Computed values

r2SCAN+rVV10 gives β-AuSe [C2/m] a states at Fermi level with spin-orbit coupling of 0.05 per eV per atom. hybrid DFT (HSE06) gives LiBeAs [P4/nmm] an electronic permittivity of 8.15, a refractive index of 2.85, a birefringence of 0.312, a reflectance below the gap of 0.231 and an electronic polarisability of 7.28 Å³ per formula unit.